Simulation summary

Crystal; Symmetry; Case; Theory; Remark; Result
Cu2ZnSnS4; I-4; Te substituting for Zn, 1 in 4; HSE06 hybrid DFT; -; "computed maximum gap around the Fermi energy 1.034 eV; computed energy of the lowest unoccupied state relative to the highest occupied state 1.034 eV"
tetragonal La2Rh2In intermetallic; P4/mbm; (100) facet, 3.8 Å thick film; optB88-vdW; doubtful; electron work function 2.62 eV